First-principles data

Crystal  System  Functional  Remark  Result
amorphous InGaZnO_x (In/Ga/Zn molar ratio 5/1/6)  Zn atom (neighbours O at 1.88, 1.90 and 2.13 Å; H at 1.63 Å; nearest metal Zn at 2.78 Å; 1.63 Å from the defect) at an O vacancy holding one H (charge -1; as H on metal; the missing O was bonded to 1 In and 2 Zn; nearest metals Zn at 1.9 Å, Zn at 2.0 Å, In at 2.4 Å, In at 2.7 Å and Zn at 2.8 Å)  LAK ΔSCF on r²SCAN geometries  not checked against measurements; a learned potential made the glass; metals trap two of the electrons, and in HSE06 such forms are almost never as stable as charge +1; without the cell's charged background, about 0.2 eV higher per unit of positive charge  core-level Zn 2p binding-energy shift (relative to its element's mean in the defect-free film) 0.32 eV
interstitially incorporated Co in amorphous Nb2O5  charge 0, mean over cells' lowest sites  r²SCAN  this method missed its lab check; a learned potential made the glass; charge or spin leaves the guest in some cells  distance from Co to its nearest atom 1.97 Å